{"formula": "bare (110)-oriented molybdenum surface", "case": "surface Mo atom (bonded to 10 Mo, and to Br of the adsorbate; level with the adsorbate-free surface's top heavy atom; one of 4 alike) beside reacted TiBr4 (split into Br2Ti (on Mo) and 2 × Br (on Mo)), adsorbed at a surface density of 0.89 × 10¹⁴ per cm²", "xc": "r²SCAN ΔSCF on r²SCAN+rVV10 geometries", "remark": "its lab check passed, but had no case like this; other products may be lower", "BE(Mo 3d5/2) relative to the Fermi edge with single-line experimental calibration [eV]": 227.72, "ΔE_B(Mo 3d5/2) relative to the substrate line [eV]": -0.18, "initial-state Mo 3d5/2 chemical shift referenced to the substrate signal [eV]": -0.06, "core-hole screening contribution to the Mo 3d5/2 BE shift relative to the substrate signal [eV]": -0.12}
{"formula": "W(110) slab with a p(2×1) array of O adatoms in threefold-coordinated hollows (½ monolayer)", "case": "Mo atom (in F5Mo; bonded to 5 F, and to O of the surface) of reacted MoF6 (split into F5Mo (on O and W) and F (on W)), adsorbed at a surface density of 0.88 × 10¹⁴ per cm²", "xc": "PBEsol ΔSCF on r²SCAN+rVV10 geometries", "remark": "its lab check passed, but had no case like this; its calibration, in a metal, may not carry over; other products may be lower; less sure for a transition metal in a compound", "BE(Mo 3d5/2) relative to the Fermi edge with single-line experimental calibration [eV]": 230.32}
{"formula": "(101) face of alpha-cristobalite SiO2 carrying 4.9 hydroxyls per square nanometre as single silanols", "case": "Mo atom (in a molecule with no bond to the surface; bonded to 12 C) of intact adsorbed Mo(C6H6)2, adsorbed at a surface density of 0.61 × 10¹⁴ per cm²", "xc": "PBEsol ΔSCF on r²SCAN+rVV10 geometries", "remark": "its lab check passed, but had no case like this; its calibration, in a metal, may not carry over; less sure for a transition metal in a compound", "Mo 3d5/2 BE (vs. E_vac of the adsorbate-free surface, one-point calibration to experiment) [eV]": 232.70}
{"formula": "hydroxylated (-111) surface of monoclinic HfO2 with 2.3 terminal and 2.3 bridging OH groups per nm²", "case": "Mo atom (in MoO2; bonded to 2 O, and to 3 O of the surface) of the adsorbed product of the step O-H* + O-MoO2Cl* → (O)2MoO2* + HCl (earlier: MoO2Cl2 binds at O-H and loses Cl as HCl), adsorbed at a surface density of 0.76 × 10¹⁴ per cm²", "xc": "HSE06 ΔSCF on r²SCAN+rVV10 geometries", "remark": "its lab check passed, but had no case like this; its calibration, in a metal, may not carry over; the product may have lower forms; functionals disagree widely; less sure for a transition metal in a compound", "Mo 3d5/2 BE (vs. E_vac of the adsorbate-free surface, one-point calibration to experiment) [eV]": 237.77}
{"formula": "bare θ-TaN(0001), ending in Ta", "case": "Mo atom (in C6MoO6; bonded to 6 C, and to 2 Ta of the surface) of reacted Mo(CO)6 (split into C5MoO5 (on Ta) and CO (on Ta)), adsorbed at a surface density of 1.12 × 10¹⁴ per cm²", "xc": "PBEsol ΔSCF on r²SCAN+rVV10 geometries", "remark": "its lab check passed, but had no case like this; the surface is metastable, as it has a lower form; its calibration, in a metal, may not carry over; other products may be lower; less sure for a transition metal in a compound", "BE(Mo 3d5/2) relative to the Fermi edge with single-line experimental calibration [eV]": 227.95}
{"formula": "bare Si(100), with buckled dimers (p(2×2))", "case": "Mo atom (in Cl3Mo; bonded to 3 Cl, and to 3 Si of the surface) of reacted MoCl5 (split into Cl3Mo (on Si) and 2 × Cl (on Si)), coverage 0.85 per nm²", "xc": "PBEsol ΔSCF on r²SCAN+rVV10 geometries", "remark": "its lab check passed, but had no case like this; its calibration, in a metal, may not carry over; other products may be lower; about the mean of a spin-split line; less sure for a transition metal in a compound", "Mo 3d5/2 BE (vs. E_vac of the adsorbate-free surface, one-point calibration to experiment) [eV]": 233.09}